First-principles data

When Hf₃Co₄Sb₃ (hafnium cobalt antimonide) (space group P3m1, no. 156) is calculated with DFT (r2SCAN) (remark: the magnetic order is undecided), the largest site-resolved magnetic moment is 1.49 Bohr magnetons, the volume magnetization μ0M is 0.20 T, the unsigned degree of spin polarisation at EF is 90 % and the FM stabilisation energy against the most favourable competing order is 4 meV per magnetic atom.